Calculated properties

Within PBEsol on HSE06 geometries, the point defect Hg(C) in cubic C in Fd-3m (charge +1, spin 3/2, about Td symmetry, nucleus: C with 3 C at 1.49 Å and 1 Hg at 1.94 Å, with the most spin, mean of 4 alike) is found to have an A_iso(¹³C) of 9.84 MHz, a ¹³C anisotropic hyperfine parameter b (A∥ = a + 2b) of 14.4 MHz and an integrated spin magnetization in the atom's Voronoi volume of 0.365 electrons.
Within DD-PBE0 on HSE06 geometries, Sc on Si's site next to vanadium (V, which isn't a vacancy) on Si's site in 4H-SiC in P63mc (4H polytype, charge -1, spin 1/2, on the quasi-cubic site of Si and the quasi-cubic site of Si, about C1 symmetry, nucleus: C with 2 Si at 1.82 to 1.83 Å, 1 V at 1.88 Å and 1 Sc at 2.12 Å, 1.88 Å from the atom with the most spin) is found to have an A_iso(¹³C) of -22.5 MHz, a ¹³C anisotropic hyperfine parameter b (A∥ = a + 2b) of -3.97 MHz and an integrated spin magnetization in the atom's Voronoi volume of -0.030 electrons.